Computed values

Calculations on AgS2Sb (space group P4mm, No. 99) with MS2 (remark: doubtful: it includes the strain energy of another functional's geometry) yield a formation energy of -0.12 eV per atom. Experiment gives AgS2Sb (phase not stated) a formation enthalpy of -103 kJ/mol (298 K, EMF).
With DFT-PBEsol, we obtain for As2K4Pd (space group R-3m, No. 166) a formation energy of -0.30 eV per atom.
With DFT-r2SCAN, we obtain for LaY3Bi2AsTe (space group C2/m) a formation energy of -1.44 eV per atom.
Calculations on Br2HfI4Tl2 (space group C2/m, No. 12) with DFT-r2SCAN yield a formation energy of -1.24 eV per atom.
With r2SCAN+rVV10, we obtain for IrNiY2 (space group P2_1/m, No. 11) a formation energy of -0.66 eV per atom.
With DFT-PBEsol, we obtain for Mg2RhSr (space group Cmcm, No. 63) a formation energy of -0.29 eV per atom.
Calculations on OPRhY (space group P4/nmm, No. 129) with DFT-r2SCAN yield a formation energy of -2.27 eV per atom.
Calculations on HfSnGe2O8 (space group Imm2) with DFT-HSE06 yield a formation energy of -2.09 eV per atom.